Computed values

Task: estimate the r2SCAN ΔSCF on r2SCAN+rVV10 geometries result for a surface Zr atom (bonded to 6 O, and to N of the adsorbate; 1.5 Å below the adsorbate-free surface's top heavy atom) beside the adsorbed product of the step O-Zr(C5H5)(NMe2)2* + O3 → O-Zr(C5H5)(NMe2)(NMeCH2-OOOH)* (earlier: ZrCp(NMe2)3 binds at O-H and loses NMe2 as HNMe2) on monoclinic ZrO$_{2}$(-111) hydroxylated to 4.5 bridged OH groups/nm² (coverage = 0.75/nm2) (remark: its lab check passed, but had no case like this; its calibration, in a metal, may not carry over; the product may have lower forms; less sure for a transition metal in a compound).
Answer: Zr 3d5/2 core ionization energy (relative to the vacuum level of the surface with no adsorbate, calibrated using one experimental peak) 185.87 eV